DFT results

ordered PbSe0.75S0.25 (space group Pm-3m, cubic) / SevenNet-0 (machine-learned potential) (remark: doubtful: the cell and its end members may not have kept one structure) / energy of mixing from PbS and PbSe in the Fm-3m structure: 8.360 meV/atom
ordered PbSe0.5S0.5 (space group P4/mmm, tetragonal) / HSE06 (remark: doubtful: it includes the strain energy of another functional's geometry) / energy of mixing from PbS and PbSe in the Fm-3m structure: 11.86 meV/atom